Simulation summary

Al2In3P3As2(11-20) (space group No. 160), d_slab = 8.2 Å; PBEsol+D3(BJ); ionization potential 5.41 eV
WNbS2Se2 (space group No. 8), 2D slab, 2 monolayers; PBE+D3(BJ) (remark: doubtful); work function 5.80 eV
CdZn5Mg2O8 (space group No. 6); MACE-MPA-0+D3(BJ) (machine-learned potential); transverse speed of sound in a polycrystal 2.675 km/s; elastic Debye temperature 386.1 K
LaOH (space group No. 129); MACE-MPA-0 (machine-learned potential); volume 15.4 Å³ per atom
AlPO4 (space group No. 82), neutral Al vacancy defect, 30-atom supercell at -1% equibiaxial strain parallel to (001), pure elements as reservoirs; r²SCAN (remark: doubtful: it includes the strain energy of another functional's geometry); defect formation energy 14.51 eV
NbTaLi2O6 (space group No. 148); PBE; density 5.875 g/cm³; mean distance to the nearest neighbour 1.998 Å; lattice constant a 5.208 Å; lattice constant c 13.85 Å; mean distance from Nb to its 6 nearest neighbours 1.996 Å; mean distance from Ta to its 6 nearest neighbours 1.999 Å
TaNbSe3 (space group P21/m); PBE; density of states within about 0.2 eV of the Fermi level 0.446 states/eV per atom
TaNaO3(11-20) (space group No. 161), d_slab = 11.0 Å; PBE0@PBE; computed band gap 5.53 eV [measured: bulk TaNaO3 (perovskite, Pnma): band gap = 4.0 eV (powder, solid-state synthesis at 850 °C)]